{"formula": "SnCu4In", "sg": "F-43m, #216", "xc": "PET-OMat-S (machine-learned potential)", "V/N [Å³ per atom]": 15.5}
{"formula": "Pb4MgSe3S2", "sg": "Immm, #71", "xc": "PBEsol", "ΔHf [eV per atom]": -0.66}
{"formula": "ZnSn2PbS4", "sg": "Cm, #8", "xc": "PBEsol", "remark": "doubtful", "total (electronic + ionic) dielectric constant": 34.1}
{"formula": "Be2LiNaSb2", "sg": "P-3m1, #164", "xc": "MACE-MPA-0 (machine-learned potential)", "G_Hill [GPa]": 21.56, "Young's modulus E in the Hill approximation [GPa]": 55.88, "C11 [GPa]": 101.9, "C12 [GPa]": 31.93, "C13 [GPa]": 27.36, "C33 [GPa]": 53.96}
{"formula": "ScInZr2C4", "sg": "Cmmm", "xc": "r²SCAN", "mass per unit volume [g/cm3]": 6.143, "nearest-neighbor distance averaged over all atoms [Å]": 2.331, "a-axis length [Å]": 6.641, "b lattice parameter [Å]": 9.452, "cell length c [Å]": 3.361, "mean bond length between the C site and its 6 nearest neighbours [Å]": 2.363}
{"formula": "magnesium hexafluorotitanate", "sg": "Fm-3m, #225", "xc": "LDA", "G_Hill [GPa]": 38.05, "Young's modulus E in the Hill approximation [GPa]": 101.1, "C11 [GPa]": 252.5, "C12 [GPa]": 21.08, "C44 [GPa]": 13.92}
{"formula": "TaHfN", "sg": "P3m1, #156", "case": "with the lattice vectors of HfZrN", "xc": "HSE06", "computed Eg [eV]": 0.00}
{"formula": "BaHfBi2", "sg": "R-3m", "case": "+1% biaxial strain in the (0001) plane", "xc": "PET-OMat-S (machine-learned potential)", "min. optical phonon freq. at Γ (imag. as negative) [cm^-1]": 69.89}
{"formula": "MnFrBr3", "sg": "P63/mmc, #194", "xc": "HSE06", "remark": "not the ground state", "magnetization M [μB per atom]": 1.00}
{"formula": "RhAg2KF6", "sg": "R-3, #148", "xc": "PBEsol", "min. optical phonon freq. at Γ (imag. as negative) [cm^-1]": 54.74, "average electronic part of the relative permittivity": 3.166, "static refractive index n(0) averaged over directions": 1.779, "birefringence (ne − no)": -0.022}
{"formula": "Ni3Sc2Ca", "sg": "P4/mmm, #123", "xc": "HSE06", "remark": "without LO-TO splitting", "highest Γ-point phonon frequency [cm^-1]": 248}
{"formula": "NiPdGe", "sg": "P4/nmm, #129", "xc": "MGGAC", "near-Fermi-level density of states (DOS, window half-width ≈ 0.2 eV) [states/eV per atom]": 0.162}